Calculated properties

1. H2 Li1 N1, Ni atom occupying a Li lattice site (Ni<sub>Li</sub>) in a sheet, dopant: Ni, 12.5%: DFT (PBEsol) net spin moment of the cell 1 μB, largest spin moment on one atom 0.785 μB
2. UIr3 (Pm-3m): PET-MAD-S 1.6 (machine-learned potential) energy of formation -0.7 eV/atom